Computed values

formula & symmetry & case & functional & result \\
\hline
Ba$_{3}$RbO$_{2}$ (100) surface & P2$_{1}$/m & - & DFT (r2SCAN) & surface energy σ 0.13 J/m² \\
TiScN$_{2}$ (10-14) surface & R-3m & - & DFT (r2SCAN) & work function Φ 2.44 eV \\
ZnMgP$_{4}$ & P4$_{1}$ & - & HSEsol, of the electrons alone, at long wavelengths & birefringence δ 0.140; optical index n 2.760 \\
Al$_{3}$AgNaSi & P4/nmm & spin-orbit: if heavy & phonons alone in r²SCAN, at 300 K & intrinsic (phonon-limited) resistivity ρ$_{e}$-ph at T = 300 K (r²SCAN plus SOC correction, if any) 20.61 micro-ohm cm; conduction-electron mean free path at 300 K calculated with r2SCAN plus any correction for spin-orbit interaction 15.2 nm \\
pyrite-type CdS$_{2}$ & - & temperature: 300 & r²SCAN+rVV10 & phonon thermal conductivity along the c axis at 300 K from r2SCAN Boltzmann transport calculations 3.07 W/(m K) \\
Sc$_{4}$GeS$_{3}$ & I4/mmm & - & DFT (r2SCAN) & λ⟨ω²⟩ (r2SCAN, with any SOC correction) 216 meV²; logarithmically averaged phonon energy ħω_log 23.2 meV \\
In$_{2}$HgSe$_{3}$Br$_{2}$ & C2 & - & a learned potential, on a structure that the potential relaxed and DFT didn't & volume of the MLFF-optimized structure without DFT optimization 29.75 Å³/atom; formation energy from a machine-learning potential on its own relaxed structure without DFT relaxation -0.649 eV per atom; energy relative to competing phases from a machine-learning potential, on a geometry optimized with the potential but not with DFT 53 meV atom⁻¹ \\
Li3PtGe3 & P-4m2 & - & isotropic Eliashberg theory in PBEsol & superconducting transition temperature from isotropic Eliashberg theory 0.0 K \\
TiCaTeO$_{6}$ (0001) surface & P312 & - & DFT (r2SCAN) & ionisation energy 5.69 eV \\
YTlTe$_{4}$ & P4/nbm & - & r²SCAN+rVV10 & ρ$_{calc}$ 6.76 g/cm3; energy relative to competing phases 8 meV atom⁻¹; crystal binding energy relative to isolated atoms 3.61 eV per atom \\
Ga$_{8}$Ni$_{9}$Mg$_{2}$ & R-3m & - & phonons alone in PBEsol, at 300 K & electron mean free path λ (300 K) 14.8 nm \\
CuZnAuSiTe4 & I-4 & temperature: 300 & Boltzmann equation in r²SCAN & average κ$_{L}$ at 300 K (BTE, r2SCAN) 1.42 W/(m K); lattice thermal conductivity along the least conductive direction at 300 K (BTE, r2SCAN) 1.19 W/(m K); anisotropy factor κ$_{lat}$(max)/κ$_{lat}$(min) at T = 300 K from the BTE with the r2SCAN meta-GGA 1.29; mean fractional phonon linewidth at T = 300 K from r²SCAN Boltzmann transport calculations 4.13 %; coherence fraction κ$_{C}$/(κ$_{P}$ + κ$_{C}$) at 300 K from r2SCAN BTE calculations 7.23 % \\